Computed values

According to SCAN+rVV10, InAl4P3Se3 (space group Pmm2, no. 25) (in the Al4GaP3Se3 lattice) has a calculated E_g (direct) of 1.493 eV.
At the LDA+U level, RbNa2AgO2 (space group Pnnm) (remark: doubtful) shows a reciprocal of the direction-averaged inverse hole effective mass of 2.838 m_e.
At the r2SCAN level, the iridium aluminum silicide Ir2AlSi (space group Fm-3m, no. 225) shows a ρ of 13.72 g/cm3, an average distance from each atom to its closest neighbor of 2.585 Å, an a of 5.970 Å and an average distance from the Ir site to its 8 nearest neighbors of 2.585 Å.
At the PBEsol level, AlBN2 (space group P-4m2) shows an atomic volume of 8.0 Å3/atom.
According to r2SCAN, the scandium tantalum oxide ScTaO4 (space group C2/c, no. 15) ((001) in-plane biaxial strain of -3.6%) (remark: without LO-TO splitting) has a highest phonon wavenumber at q = 0 (without LO–TO splitting) of 860 cm⁻¹.
According to DD-r²SCANH, Cd3Mg2S4Se (space group Imm2, no. 44) (in the Mg2Zn3S4Se lattice) has a calculated bandgap of 3.83 eV.
At the PBEsol level, the bismuth gallium oxide BiGaO3 (space group Cm, no. 8) shows a calculated E_g (direct) of 2.781 eV.
At the PET-OMAD-S (machine-learned potential) level, the Hf-Pd-Cu compound Hf2PdCu (space group P4/mmm, no. 123) shows a bulk modulus B_0 of 139 GPa.
According to r²SCAN+D3(BJ), GaAlTe3 (space group Cmc21) has a formation enthalpy of -0.42 eV/atom.
According to PBEsol, CaLi2Zn2 (space group I4/mmm) has a calculated bandgap of 0.00 eV.
According to vdW-DF2, Hf4N4At3Br (space group Fmm2, no. 42) has an atomic volume of 26.4 Å3/atom.
At the PBEsol level, the strontium calcium bismuth oxide SrCaBi2O6 (space group R3, no. 146) ((10-10) in-plane biaxial strain of -2.25%) shows an E(ε) − E(0) of 6.484 meV/atom and an average in-plane normal stress (+ tensile, − compressive) of -3.108 GPa.
According to PBEsol0, Cd2MgSe2Te (space group Cmc21, no. 36) has a calculated E_g (direct) of 2.006 eV.
According to HSE06, TaBa2NO3 (space group Cmcm, no. 63) (remark: without LO-TO splitting) has a highest phonon wavenumber at q = 0 (without LO–TO splitting) of 945 cm⁻¹.
According to LDA, the Zr-Ni-Ga compound Zr2Ni2Ga (space group Cmmm, no. 65) (in the Ti2Ni2Ga lattice) has a mean density of states in a window of roughly ±0.2 eV centred on E_F of 0.684 states/eV per atom.
At the LDA level, Hf4GaGeC2 (space group P-6m2) shows a mean density of states in a window of roughly ±0.2 eV centred on E_F of 0.334 states/eV per atom.